Computed values

HSE06 run on rutile SnO₂, defect pair of Sn-site Zn and Sn-site Sb (Zn_Sn–Sb_Sn), charge 0, spin 1/2, about Cs symmetry, nucleus: Sn with 6 O at 2.06 to 2.08 Å, 4.8 Å from the atom with the most spin, mean of 2 alike (remark: the isotropic part lacks core polarization) finished: a_iso(¹¹⁹Sn) = 12.2 MHz, anisotropic ¹¹⁹Sn hyperfine coupling constant b (A∥ = a + 2b) = -0.79 MHz